Calculated properties

* SrZn₂P₂ (space group P3̄m1, #164): G0W0@r2SCAN, with spin-orbit coupling where it matters, averaged at 300 K, over all directions direction-averaged hole mass from G0W0 0.44 m_0
* ordered Ga₀.₇₅Al₀.₂₅P (space group I4̄2m, #121): G0W0@r2SCAN, with spin-orbit coupling where it matters, averaged at 300 K, over all directions direction-averaged hole mass from G0W0 0.557 m_0
* orthorhombic ZnSiN₂: G0W0@r2SCAN, with spin-orbit coupling where it matters, averaged at 300 K, over all directions direction-averaged hole mass from G0W0 1.22 m_0
* Li₂SrSnO₄ (space group I4̄2m, #121): G0W0@r2SCAN, with spin-orbit coupling where it matters, averaged at 300 K, over all directions direction-averaged hole mass from G0W0 3.083 m_0
* Ca₄BiBr₅ (space group C2/m, #12): G0W0@r2SCAN, with spin-orbit coupling where it matters, averaged at 300 K, over all directions direction-averaged hole mass from G0W0 0.626 m_0
* ZnTiN₂ (space group Pna2₁, #33): G0W0@r2SCAN, with spin-orbit coupling where it matters, averaged at 300 K, over all directions direction-averaged hole mass from G0W0 1.69 m_0
* Ba₂GeP₂ (space group P2₁/c, #14): G0W0@r2SCAN, with spin-orbit coupling where it matters, averaged at 300 K, over all directions direction-averaged hole mass from G0W0 1.03 m_0